Simulation summary

crystal  space group  system  functional  remark  result
Mg₂HgZnS₄  No. 121  point defect Al_{Mg}  HSE06 hybrid DFT  further charges may be stable  transition level above valence band (+1/0) 2.75 eV; transition level below conduction band (+1/0) 0.04 eV
ferroelectric orthorhombic HfO₂  -  V_{Hf}-Zr_{Hf} pair  PBE0  Zr_Hf–v_Hf(0) has rearranged away from the named sites; the host may rearrange around Zr_Hf–v_Hf(0); the host may rearrange around Zr_Hf–v_Hf(-1); Zr_Hf–v_Hf can rearrange into a lower defect  transition level above valence band (0/-1) 1.98 eV
3C-SiC  F-43m  vacancy of Si next to interstitial H  r2SCAN meta-GGA  v_Si–H_i(+1) can rearrange into a lower defect; v_Si–H_i can rearrange into a lower defect  transition level above valence band (+1/0) -0.11 eV
ScGa7N8  Cm  Eu on Sc's site  r2SCAN with HSE06 band edges  -  transition level above valence band (+1/0) 0.56 eV; transition level below conduction band (+1/0) 2.82 eV; transition level above valence band (0/-1) 2.87 eV; transition level below conduction band (0/-1) 0.52 eV
beta-MoSi₂  -  point defect In_{Si}  DD-RSH-CAM  -  transition level above valence band (0/-1) 0.00 eV; transition level below conduction band (0/-1) 0.37 eV
BaAu2P4  Fddd  Au vacancy  r2SCAN with HSE06 band edges  -  transition level above valence band (0/-1) 0.08 eV; transition level below conduction band (0/-1) 0.60 eV
PtSm₂BaO₅  P4/mbm, #127  Mg at the Sm position  HSE06 hybrid DFT  further charges may be stable; 4f levels left out  transition level above valence band (0/-1) 0.40 eV; transition level below conduction band (0/-1) 3.50 eV
alpha-quartz SiO₂  -  point defect V_{O}  PBE0  -  transition level above valence band (+2/0) 2.85 eV; transition level above valence band (0/-1) 8.15 eV
MgZnSe₂  No. 160  point defect Li_{Zn}  r2SCAN+rVV10 with HSE06 band edges  further charges may be stable  transition level above valence band (0/-1) 0.58 eV; transition level below conduction band (0/-1) 2.19 eV
trigonal YOF  -  point defect Feᵢ  HSE06 hybrid DFT  further charges may be stable  transition level above valence band (+4/+3) 0.92 eV; transition level below conduction band (+4/+3) 5.72 eV; transition level above valence band (+3/+2) 0.97 eV; transition level below conduction band (+3/+2) 5.68 eV; transition level above valence band (+2/+1) 2.93 eV; transition level below conduction band (+2/+1) 3.71 eV
topaz-type Al₂GeO₄F₂  -  point defect F_{O}, multiplicity 4, Wyckoff letter c, fractional position 0.03, 0.25, 0.28  HSE06 hybrid DFT  -  transition level above valence band (+1/0) 4.94 eV; transition level below conduction band (+1/0) 1.52 eV; transition level above valence band (0/-1) 5.16 eV; transition level below conduction band (0/-1) 1.30 eV
AgBiS₂  No. 166  point defect V_{Ag}  r2SCAN with HSE06 band edges  -  transition level above valence band (0/-1) 0.00 eV; transition level below conduction band (0/-1) 1.11 eV
cubic In₂O₃  -  Ti_{In}-Ga_{In} pair  PBE0  -  transition level above valence band (+2/+1) 0.75 eV
cubic Si₃N₄  -  point defect Siᵢ  r2SCAN with HSE06 band edges  -  transition level above valence band (+4/+2) 2.31 eV; transition level below conduction band (+4/+2) 2.44 eV; transition level above valence band (+2/0) 3.87 eV; transition level below conduction band (+2/0) 0.88 eV; transition level above valence band (0/-2) 4.54 eV; transition level below conduction band (0/-2) 0.21 eV
La3Au3Bi4  I-43d  Sn on Bi's site  r2SCAN+rVV10 with HSE06 band edges  -  transition level above valence band (0/-1) 0.10 eV; transition level below conduction band (0/-1) 0.67 eV
Hf₃SnO₈  No. 3  point defect F_{O}, site multiplicity 2, Wyckoff letter e, coordinates 0.28 0.21 0.82  HSE06 hybrid DFT  -  transition level above valence band (+1/-1) 4.34 eV; transition level below conduction band (+1/-1) 1.17 eV